{"compound": "Pt2Se3S", "space_group": "P-3m1", "system": "at 300 kelvin", "method": "r2SCAN+rVV10", "median free path (heat carriers) [nm]": 120, "median speed (heat carriers) [km/s]": 2.4, "median lifetime (heat carriers) [ps]": 40}
{"compound": "Hg3BeTe4", "space_group": "I-42m", "system": "at 300 kelvin", "method": "r2SCAN+rVV10", "median free path (heat carriers) [nm]": 45, "median speed (heat carriers) [km/s]": 1.3, "median lifetime (heat carriers) [ps]": 29}
{"compound": "YScS3", "space_group": "Pnma", "system": "at 600 kelvin", "method": "r2SCAN meta-GGA", "median free path (heat carriers) [nm]": 3.5, "median speed (heat carriers) [km/s]": 2.3, "median lifetime (heat carriers) [ps]": 1.7}
{"compound": "Mn2Hf3S8", "space_group": "C2/m", "system": "at 300 kelvin", "method": "r2SCAN meta-GGA", "median free path (heat carriers) [nm]": 70, "median speed (heat carriers) [km/s]": 2.3, "median lifetime (heat carriers) [ps]": 24}
{"compound": "La2HfO5", "space_group": "Cmcm", "system": "at 600 K", "method": "r2SCAN meta-GGA", "median free path (heat carriers) [nm]": 13, "median speed (heat carriers) [km/s]": 2.5, "median lifetime (heat carriers) [ps]": 4.0}
{"compound": "Ba3Co(CN)3", "space_group": "P63/m", "system": "at 300 K", "method": "r2SCAN meta-GGA", "median free path (heat carriers) [nm]": 39, "median speed (heat carriers) [km/s]": 1.9, "median lifetime (heat carriers) [ps]": 16}
{"compound": "BaGa(BO3)F2", "space_group": "P63/m", "system": "at 600 K", "method": "r2SCAN meta-GGA", "median free path (heat carriers) [nm]": 7.4, "median speed (heat carriers) [km/s]": 2.5, "median lifetime (heat carriers) [ps]": 2.6}
{"compound": "Ba2TeSe", "space_group": "R-3m", "system": "at 300 kelvin", "method": "r2SCAN+rVV10", "median free path (heat carriers) [nm]": 30, "median speed (heat carriers) [km/s]": 1.6, "median lifetime (heat carriers) [ps]": 16}
{"compound": "SrYAgSe3", "space_group": "P2_1/m", "system": "at 600 kelvin", "method": "r2SCAN+rVV10", "median free path (heat carriers) [nm]": 11, "median speed (heat carriers) [km/s]": 1.9, "median lifetime (heat carriers) [ps]": 5.7}
{"compound": "BaMn(BO3)2", "space_group": "R-3", "system": "at 300 kelvin", "method": "r2SCAN+U", "median free path (heat carriers) [nm]": 37, "median speed (heat carriers) [km/s]": 3.1, "median lifetime (heat carriers) [ps]": 13}
{"compound": "aluminium arsenite", "space_group": "R-3", "system": "at 300 kelvin", "method": "r2SCAN+rVV10", "median free path (heat carriers) [nm]": 160, "median speed (heat carriers) [km/s]": 4.7, "median lifetime (heat carriers) [ps]": 27}
{"compound": "NiAs-type magnesium selenide", "system": "at 300 kelvin", "method": "r2SCAN meta-GGA", "median free path (heat carriers) [nm]": 11, "median speed (heat carriers) [km/s]": 2.8, "median lifetime (heat carriers) [ps]": 4.0}
{"compound": "FeSc(AsO4)2", "space_group": "I-4m2", "system": "at 600 kelvin", "method": "r2SCAN+U", "median free path (heat carriers) [nm]": 2.0, "median speed (heat carriers) [km/s]": 2.9, "median lifetime (heat carriers) [ps]": 0.68}
{"compound": "AgPtRhO4", "space_group": "Imma", "system": "at 600 kelvin", "method": "r2SCAN meta-GGA", "median free path (heat carriers) [nm]": 5.5, "median speed (heat carriers) [km/s]": 2.1, "median lifetime (heat carriers) [ps]": 2.9}
{"compound": "BaSrTe2", "space_group": "P4/mmm", "system": "at 600 K", "method": "r2SCAN+rVV10", "median free path (heat carriers) [nm]": 14, "median speed (heat carriers) [km/s]": 1.7, "median lifetime (heat carriers) [ps]": 6.9}
{"compound": "VB2O4", "space_group": "C2/c", "system": "at 300 kelvin", "method": "r2SCAN+U", "median free path (heat carriers) [nm]": 86, "median speed (heat carriers) [km/s]": 5.2, "median lifetime (heat carriers) [ps]": 15}